Simulation summary

* ordered AlAs₀.₂₅Sb₀.₇₅ (I4̄2m): r²SCAN electron effective mass m* 0.24 m_e
* scandium silver selenide Sc₅AgSe₈ (F4̄3m): PBEsol electron effective mass m* 0.58 m_e
* LiAuBr2 (R-3m): r²SCAN electron effective mass m* 0.43 m_e
* Zn8Se4TeS3 (R3m): r²SCAN electron effective mass m* 0.16 m_e
* potassium indium bromide K₄InBr₅ (I4/m): vdW-DF2 electron effective mass m* 0.54 m_e
* magnesium thallium chloride MgTl₂Cl₄ (C2/m): HSE06 electron effective mass m* 0.94 m_e
* K2MnGeF6 (R-3): PBEsol electron effective mass m* 1.70 m_e
* barium titanium vanadium oxide BaTiV₂O₈ (C2/m): PBEsol electron effective mass m* 1.04 m_e
* In2SeS (Imm2): mTASK electron effective mass m* 0.22 m_e
* Zn₄SSe₂Te (R3m): PBEsol electron effective mass m* 0.09 m_e
* Li₂TeCl₆ (P3̄1m): rVV10 electron effective mass m* 0.98 m_e
* magnesium cadmium zinc telluride MgCdZn₃Te₅ (R3m): AM05 electron effective mass m* 0.09 m_e
* CsLiTeCl6 (P312): AM05 electron effective mass m* 1.91 m_e
* ordered CdSe₀.₅S₀.₅ (P3m1): PBEsol electron effective mass m* 0.08 m_e
* Ca2MgSe3 (Immm): r2SCAN+D3(BJ)-ATM (remark: doubtful) electron effective mass m* 0.41 m_e
* ordered InTe₀.₅S₀.₅ (R3m): LDA electron effective mass m* 0.16 m_e
* ordered Mg₀.₇₅Zn₀.₂₅Te (Cm): PBEsol electron effective mass m* 0.16 m_e
* cesium magnesium phosphide CsMgP (P4/nmm): PBEsol electron effective mass m* 0.42 m_e
* MgZn5STe4Se (Pm): PBEsol electron effective mass m* 0.12 m_e
* K₄Bi₃SbS₄Se₄ (Cm): PBEsol electron effective mass m* 0.21 m_e
* BiSb3Se4Te2 (Cm): r2SCAN+D3(BJ) electron effective mass m* 0.13 m_e
* Cs2AuMnBr6 (I4/mmm): PBEsol electron effective mass m* 0.20 m_e
* Mg3Se2Te (Cc): LDA electron effective mass m* 0.17 m_e
* bismuth telluride Bi₂Te₃ (R3m), two-dimensional structure, 1 layer: LDA electron effective mass m* 0.08 m_e